Task: estimate the DFT (r2SCAN) result for cubic SrYB12 (space group Fm-3m, #225).
Answer: average Sr Bader charge 1.50 e, average Y Bader charge 1.97 e and average B Bader charge -0.29 e

Q: What does r2SCAN+U give for majindeite (Mg2Mo3O8)?
A: The average Mo Bader charge is 2.16 e and the average O Bader charge is -1.25 e.

Task: estimate the r2SCAN+rVV10 result for orthorhombic GeAs2 (space group Pbam, #55).
Answer: average Ge Bader charge 0.41 e and average As Bader charge -0.20 e

Task: estimate the DFT (r2SCAN) result for cubic ScZrCoPt (space group F-43m, #216).
Answer: average Sc Bader charge 1.60 e, average Zr Bader charge 1.57 e, average Co Bader charge -0.87 e and average Pt Bader charge -2.30 e

Q: What does DFT (r2SCAN) give for monoclinic Na4YbGe2Se6 (space group C2, #5)?
A: The average Na Bader charge is 0.86 e, the average Yb Bader charge is 1.55 e, the average Ge Bader charge is 0.78 e and the average Se Bader charge is -1.09 e.

Q: What does DFT (r2SCAN) give for orthorhombic AcMg2Pt (space group Cmcm, #63)?
A: The average Ac Bader charge is 1.29 e, the average Mg Bader charge is 1.05 e and the average Pt Bader charge is -3.39 e.

Q: What does DFT (r2SCAN) give for orthorhombic Y3InGe2 (space group Pnma, #62)?
A: The average Y Bader charge is 1.50 e, the average In Bader charge is -0.87 e and the average Ge Bader charge is -1.81 e.

Q: What does DFT (r2SCAN) give for monoclinic YMgZn11 (space group C2/m, #12)?
A: The average Y Bader charge is 1.60 e, the average Mg Bader charge is 1.54 e and the average Zn Bader charge is -0.29 e.